| Crystal | Symmetry | System | Theory | Remark | Substitution energy [eV] |
|---|---|---|---|---|---|
| LiSeAsS | Cm | $\mathrm{Ge_{As}}$, 1 of 8 replaced | PET-MAD-S 1.6 (machine-learned potential) | doubtful: the cell's symmetry or starting geometry may have kept it from a lower structure | -0.16 |
| Ca$_2$MgAu$_3$Al$_4$ | C222 | $\mathrm{Ga_{Al}}$ (site 1 of 3), 1 of 12 replaced | r2SCAN meta-GGA | - | 0.24 |
| mercuric tungstate (HgWO$_4$) | C2/c | $\mathrm{Al_{Hg}}$, 1 of 4 replaced | HSE06 hybrid DFT | doubtful: it includes the strain energy of another functional's geometry | -3.49 |
| Zr3Zn4Se | I4/mcm | S substituting for Se, 1 in 4 | HSE06 hybrid DFT | - | -0.60 |
| nickel disilicide (NiSi$_2$) | I4/mmm | $\mathrm{Mn_{Ni}}$, -0.75% biaxial strain in the (001) plane, 1/8 doping | DFT (PBEsol) | - | -0.24 |
| antiferrodistortive strontium titanium trioxide | - | $\mathrm{Ru_{Sr}}$, 1 of 8 replaced | SevenNet-l3i5 (machine-learned potential) | - | 9.52 |
| Ga2S3 | I41md | Ge substituting for Ga, 1 in 16 | optPBE-vdW | doubtful: it includes the strain energy of another functional's geometry | 1.90 |
| Ru2Ni5Ge2Si2 | P3m1 | Mn substituting for Ni (next to 1 Ge, 3 Ni, 6 Ru and 4 Si), 1 in 15 | DFT (PBEsol) | doubtful | 0.57 |
| Zr$_3$O | P6$_3$22 | $\mathrm{Ni_{Zr}}$, 1 of 18 replaced | r2SCAN-L | doubtful: it includes the strain energy of another functional's geometry | 1.35 |
| Ta2Ni3 | P4/nmm | Nb substituting for Ta (10-fold site), 1 in 16 | BEEF-vdW | doubtful: it includes the strain energy of another functional's geometry | 0.21 |
| alpha-arsenic | - | $\mathrm{Sn_{As}}$, 1 of 54 replaced | rVV10 | doubtful | -0.04 |
| orthorhombic lanthanum yttriate | Pnma | $\mathrm{As_{O}}$ (4-fold site), 1 of 24 replaced | r2SCAN+D3(BJ)-ATM | - | 7.59 |
| ZrNi$_2$Si$_2$ | I4/mmm | $\mathrm{As_{Ni}}$, 1 of 10 replaced | PET-OMat-S (machine-learned potential) | - | 2.67 |
| Ga$_4$Al$_3$As$_4$Sb$_3$ | P1 | $\mathrm{C_{As}}$ (site 3 of 4), 1 of 8 replaced | r2SCAN+D3(BJ)+SOC | doubtful: it includes the strain energy of another functional's geometry | 2.52 |
| Ba3SiO5 | I4/mcm | Sr substituting for Ba (8-fold site), 1 in 12 | DFT (PBEsol) | - | -0.17 |
| Mg$_5$Zn | R32 | $\mathrm{Al_{Zn}}$, 1 of 8 replaced | SCAN+rVV10 | doubtful: it includes the strain energy of another functional's geometry | 0.22 |